Calculated properties

Compound & Space group & System & Functional & Remark & Result \\
\hline
CuAl & Pm-3m, No. 221 & under biaxial strain of +0.8% in the (001) plane & HSE06 hybrid DFT & - & frequency of the lowest Γ-point optical mode (negative values denote imaginary frequencies) 238.8 cm⁻¹ \\
LaLu2Cu & P4mm, No. 99 & - & DFT-LDA & without LO-TO splitting & maximum zone-center phonon frequency (no LO-TO splitting) 133 cm⁻¹ \\
Ir2ZnGa & P4/mmm, No. 123 & in the Ir2ZnAl lattice & HISS+SOC & - & computed bandgap energy 0.0 eV \\
MgPd5Se & P4/mmm, No. 123 & - & r2SCAN meta-GGA & - & phonon contribution to the basal-plane electrical resistivity at 300 K 33.15 micro-ohm cm; phonon-limited resistivity along the c axis at 300 K 20.26 micro-ohm cm; electron-phonon coupling parameter 0.281; conduction-electron mean free path at 300 K 10.11 nm \\
CrC2 & P6/mmm & on the lattice of CrB2 & r2SCAN meta-GGA & - & DOS near EF (about ±0.2 eV) 0.362 states/eV per atom; ⟨vF⟩ 5.591 10⁵ m/s; spin polarisation in the vicinity of the Fermi level 9.02 %; maximum spin magnetic moment on a single atom 2.779 Bohr magnetons \\
BaSrGa & F-43m, No. 216 & - & rev-vdW-DF2 & - & DOS near EF (about ±0.2 eV) 1.182 states/eV per atom; ⟨vF⟩ 2.643 10⁵ m/s \\
Ba2Li3Al & Cm, No. 8 & in the Ba2Zn3Al lattice & PBEsol+D3(BJ) & - & computed bandgap energy 0.0 eV \\
Mo3HfS7Te & P3m1, No. 156 & - & HSE06+D3(BJ) & - & computed bandgap energy 0.0 eV \\